Computed values

| crystal | space group | system | functional | remark | isotropic ⁶⁹Ga hyperfine coupling a [MHz] | axial ⁶⁹Ga hyperfine coupling b (A∥ = a + 2b) [MHz] |
|---|---|---|---|---|---|---|
| wurtzite gallium nitride | P6<sub>3</sub>mc, hexagonal | interstitial F atom (F<sub>i</sub>), charge 0, spin 1/2, about Cs symmetry, nucleus: Ga with 4 N at 1.88 to 1.95 Å, 1.88 Å from the atom with the most spin | r2SCAN on HSE06 geometries | this charge is never the stable one; the isotropic part lacks core polarization; in a test radical the isotropic part was over 25% off the all-electron value | -108 | 1.77 |